{"compound": "monoclinic TiLi3F6", "method": "r²SCAN+U", "bandgap pressure coefficient αP [meV/GPa]": -4.7, "calculated band gap volume deformation potential [eV]": 0.25, "calculated direct-gap volume deformation potential aV [eV]": 0.22, "d ln M/d ln V": 0.02, "bulk modulus of elasticity [GPa]": 52.4}
{"compound": "TlPO4", "space_group": "Cmcm", "method": "DFT (r2SCAN)", "bandgap pressure coefficient αP [meV/GPa]": 39.2, "calculated band gap volume deformation potential [eV]": -2.73, "calculated direct-gap volume deformation potential aV [eV]": -3.71, "bulk modulus of elasticity [GPa]": 69.7}